First-principles data

rutile iron difluoride, +2% strain along [100], no Poisson relaxation
functional: GGA-PBE
avg. NN distance r_NN: 2.009 Å
shortest F–neighbor distance in the first coordination shell: 2.009 Å
longest F bond length in the first coordination shell: 2.161 Å

CdHgZnS3 in Imm2, +2.25% shear strain between [001] and [100]
functional: DFT-LDA
avg. NN distance r_NN: 2.408 Å
shortest S–neighbor distance in the first coordination shell: 2.319 Å
longest S bond length in the first coordination shell: 2.515 Å

Au1 Cl4 Sc1 in C2/m, fixed AuScBr₄ cell
functional: PBE+D3(BJ)
avg. NN distance r_NN: 2.535 Å
average first-shell bond length around the Cl site: 2.568 Å

LiCa2LaTi4O12 in I4/mmm, on the lattice of LiSr2LaTi4O12
functional: DFT-LDA
avg. NN distance r_NN: 2.068 Å
mean distance d_avg of the 12 nearest atoms from the Ca site: 2.709 Å

TiSi2O6 in C222, on the lattice of GeSi2O6
functional: GGA-PBEsol
avg. NN distance r_NN: 1.620 Å

Ge1 O8 Si2 Zr1 in C2/m, under biaxial strain of +2.4% in the (001) plane, other dimensions fixed
functional: r2SCAN meta-GGA
avg. NN distance r_NN: 1.854 Å
shortest Ge–neighbor distance in the first coordination shell: 1.909 Å
longest Ge bond length in the first coordination shell: 1.964 Å

beta-divanadium hydride in C2/m, under biaxial strain of +3% in the (001) plane, other dimensions fixed
functional: GGA-PBEsol
avg. NN distance r_NN: 1.802 Å
shortest V–neighbor distance in the first coordination shell: 1.802 Å
longest V bond length in the first coordination shell: 1.802 Å

KTaO3 in Pm-3m, +3% uniaxial strain along [110], other dimensions held
functional: GGA-PBEsol
avg. NN distance r_NN: 2.172 Å
shortest O–neighbor distance in the first coordination shell: 1.995 Å
longest O bond length in the first coordination shell: 2.025 Å

Fe2 Mn1 Ni3 in P2/m, under biaxial strain of +3% in the (001) plane, other dimensions fixed
functional: GGA-PBE
avg. NN distance r_NN: 2.509 Å
shortest Fe–neighbor distance in the first coordination shell: 2.448 Å
longest Fe bond length in the first coordination shell: 2.668 Å

Al2 As5 In2 Sb1 in R3m, fixed In₂GaAl₂As₅ cell
functional: GGA-PBEsol
avg. NN distance r_NN: 2.489 Å
mean distance d_avg of the 4 nearest atoms from the Sb site: 2.697 Å

Si5 Sn1 in P3̄m1, fixed GeSi₅ cell
functional: GGA-PBEsol
avg. NN distance r_NN: 2.330 Å
mean distance d_avg of the 4 nearest atoms from the Sn site: 2.470 Å

Al1 C2 Nb1 in P6₃mc, fixed AlVC₂ cell
functional: GGA-PBEsol
avg. NN distance r_NN: 1.961 Å
mean distance d_avg of the 4 nearest atoms from the Nb site: 1.975 Å

W3MoS8 in P-6m2, on the lattice of W3MoSe8
functional: rev-vdW-DF2
avg. NN distance r_NN: 2.448 Å
mean distance d_avg of the 3 nearest atoms from the S site: 2.448 Å

Cd2 Cl1 P1 in P3m1, fixed Hg₂PCl cell
functional: r2SCAN meta-GGA
avg. NN distance r_NN: 2.547 Å
average first-shell bond length around the Cd site: 2.492 Å

Co1 Ir1 Ru1 Ta1 in Pmmm, under biaxial strain of -1.5% in the (100) plane, other dimensions fixed
functional: r2SCAN meta-GGA
avg. NN distance r_NN: 2.656 Å
shortest Ir–neighbor distance in the first coordination shell: 2.656 Å
longest Ir bond length in the first coordination shell: 2.674 Å

Co1 Hf1 Ni1 Ru1 in F4̄3m, fixed TiRuCoNi cell
functional: GGA-PBEsol
avg. NN distance r_NN: 2.529 Å
mean distance d_avg of the 8 nearest atoms from the Hf site: 2.529 Å

Ge1 O4 Sn2 Zn1 in Cm, under biaxial strain of +2.4% in the (100) plane, other dimensions fixed
functional: GGA-PBE
avg. NN distance r_NN: 2.063 Å
shortest Zn–neighbor distance in the first coordination shell: 2.074 Å
longest Zn bond length in the first coordination shell: 2.074 Å

IrCo in R-3m, +3.6% uniaxial strain along [11-20], other dimensions held
functional: DFT-LDA
avg. NN distance r_NN: 2.548 Å
shortest Ir–neighbor distance in the first coordination shell: 2.548 Å
longest Ir bond length in the first coordination shell: 2.706 Å

Ag1 Cr2 K3 O8 in P3̄m1, +2.25% [0001]/[11̄00] shear strain
functional: GGA-PBE
avg. NN distance r_NN: 1.942 Å
shortest Ag–neighbor distance in the first coordination shell: 2.397 Å
longest Ag bond length in the first coordination shell: 2.457 Å

C1 O4 Si1 in P2₁, under biaxial strain of +2.4% in the (010) plane, other dimensions fixed
functional: r2SCAN meta-GGA
avg. NN distance r_NN: 1.416 Å
shortest C–neighbor distance in the first coordination shell: 1.365 Å
longest C bond length in the first coordination shell: 1.392 Å

As2 Ba1 in P6/mmm, fixed BaSi₂ cell
functional: GGA-PBEsol
avg. NN distance r_NN: 2.729 Å
mean distance d_avg of the 3 nearest atoms from the As site: 2.370 Å

I4 Nb1 S2 Se2 Ta1, 2D sheet, +3% in-plane uniaxial strain perpendicular to the shortest lattice vector, other dimensions fixed
functional: GGA-PBEsol
avg. NN distance r_NN: 2.544 Å
out-of-plane distance between the outermost atoms: 4.353 Å
shortest Nb–neighbor distance in the first coordination shell: 2.477 Å
longest Nb bond length in the first coordination shell: 2.986 Å

wurtzite SiGe in P6₃mc, +2% strain along [11̄00], no Poisson relaxation
functional: GGA-PBE
avg. NN distance r_NN: 2.433 Å
shortest Si–neighbor distance in the first coordination shell: 2.433 Å
longest Si bond length in the first coordination shell: 2.448 Å

Ag1 Li1 Nb2 O6 in R3, fixed NaLiNb₂O₆ cell
functional: GGA-PBE
avg. NN distance r_NN: 1.964 Å
mean distance d_avg of the 6 nearest atoms from the Ag site: 2.525 Å

TiSeTe, sheet, on the lattice of HfSeTe
functional: GGA-PBE
avg. NN distance r_NN: 2.670 Å
out-of-plane distance between the outermost atoms: 3.071 Å
mean distance d_avg of the 6 nearest atoms from the Ti site: 2.716 Å

Ag2 Pb1 in Fm3̄m, fixed Mg₂Pb cell
functional: r2SCAN meta-GGA
avg. NN distance r_NN: 2.953 Å
mean distance d_avg of the 4 nearest atoms from the Ag site: 2.953 Å

CdHgZn2S4 in Cm, -3% biaxial strain in the (100) plane, other dimensions held
functional: GGA-PBEsol
avg. NN distance r_NN: 2.328 Å
shortest Hg–neighbor distance in the first coordination shell: 2.453 Å
longest Hg bond length in the first coordination shell: 2.487 Å

ZrC (zirconium(IV) carbide) in Fm3̄m, fixed TaC cell
functional: GGA-PBE
avg. NN distance r_NN: 2.240 Å
mean distance d_avg of the 6 nearest atoms from the Zr site: 2.240 Å

TiSn2S6 in P-3m1, +2.4% biaxial strain in the (0001) plane, other dimensions held
functional: PBE+D3(BJ)
avg. NN distance r_NN: 2.550 Å
shortest Ti–neighbor distance in the first coordination shell: 2.483 Å
longest Ti bond length in the first coordination shell: 2.483 Å

CsCl-type MgAu
functional: GGA-PBEsol
avg. NN distance r_NN: 2.820 Å
unit-cell parameter a: 3.256 Å
mean distance d_avg of the 8 nearest atoms from the Mg site: 2.820 Å
lab value: a = 3.266 Å (CsCl type (B2))

Mo1 Nb1 S6 V2 in R3, under biaxial strain of +1.5% in the (0001) plane, other dimensions fixed
functional: GGA-PBEsol
avg. NN distance r_NN: 2.380 Å
shortest Nb–neighbor distance in the first coordination shell: 2.431 Å
longest Nb bond length in the first coordination shell: 2.481 Å

Al3 Sc2 Ta2 in P6/mmm, under biaxial strain of +1% in the (0001) plane, other dimensions fixed
functional: GGA-PBEsol
avg. NN distance r_NN: 2.721 Å
shortest Ta–neighbor distance in the first coordination shell: 2.519 Å
longest Ta bond length in the first coordination shell: 3.299 Å